Simulation summary

Compound; Space group; System; Theory; Remark; Calculated minimum direct band gap [eV]
(100) InPS₂Se₂ surface; C2; film thickness 5.9 Å; HSE12s; -; 2.048
YLuO3; R-3; (10-11) surface, 9.3 Å film; HSE06; -; 4.302
(010) Fr₄RbBr₅ surface; Immm; film thickness 7.3 Å; sX-LDA; -; 4.640
(100) KAgSe surface; P4/nmm; film thickness 8.9 Å; HSEsol; -; 1.453
(010) InGaNAs surface; Cm; film thickness 3.7 Å; r2SCAN; -; 1.898
Cu₂CrSe₄; P4̄2m; freestanding sheet, number of layers: 2; HSE06; -; 1.128
MgCd2STe2; P3m1; (11-20) surface, 8.8 Å film; PBEsol; -; 1.696
(100) CaAuBiSe₃ surface; P2₁/m; film thickness 15.1 Å; HSE06; -; 1.147
TiSiC2; P-4m2; (100) surface, 7.9 Å film; HSE06; -; 1.333
(010) In₂SnTeO₈ surface; Cmmm; film thickness 10.5 Å; HISS+SOC; -; 3.680
Hf2TiO6; P42/mnm; (001) surface, 9.4 Å film; PBEsol; -; 3.038
pyrophyllite dehydroxylate (Al₂Si₄O₁₁); -; freestanding sheet, number of layers: 2; rVV10; -; 4.011
SrHOI; Pnma; (010) surface, 10.5 Å film; PBEsol; -; 3.455
Pt₄SSe₄Te₃; Pm; freestanding sheet, layer number N = 1; HSE06+D3(BJ); -; 1.294
CaO2; Pna21; -; HSEsol; -; 5.817
(100) Pb₃Sn₂S₄Se surface; I4mm; film thickness 8.3 Å; HISS; -; 1.458
(100) ordered Si₀.₅Sn₀.₅ surface; Pnnm; 12.0 Å thick hydrogen-passivated film; LAK; -; 1.672
(010) Cs₂SrZn₂S₄ surface; C2/m; film thickness 8.1 Å; HISS; -; 2.856
(010) Cs₂PdS₂ surface; Immm; film thickness 18.4 Å; HSE06; -; 1.798
(112̄0) AlBN₂ surface; R3m; film thickness 8.5 Å; sX-LDA; -; 3.463
(010) In₂Al₃P₃As₂ surface; Cm; film thickness 8.1 Å; HSE06; -; 2.149
(010) GaAl₂As₂Sb surface; Imm2; film thickness 18.5 Å; HSE12s; -; 1.754
PbAt₂; R3̄m; -; r2SCAN+rVV10; -; 1.859
LaCN₂F; P2₁/m; -; HSE06; -; 4.490
PbBi2Po4; R-3m; -; HSE06; -; 0.272
MgCdZn2Te4; R3m; (11-20) surface, 11.0 Å film; LDA; -; 1.713
Zn2GaNO2; Cmc21; -; HSE06; -; 2.602
CuHg2BS4; I-4; (100) surface, 10.9 Å film; HSE12+SOC; -; 1.843
(112̄0) InAl₃P₂Sb₂ surface; P3m1; film thickness 6.3 Å; HISS+SOC; -; 1.464
(112̄0) magnesium cyanamide surface; R3̄m; film thickness 9.8 Å; HSE06; -; 4.817
HBiSe₂O₆; Cmc2₁; freestanding sheet, number of layers: 2; r2SCAN+D3(BJ); doubtful: the cell may not be fully relaxed; 3.840
Hg2Zn2SeTe3; P3m1; -; HSEsol; -; 0.211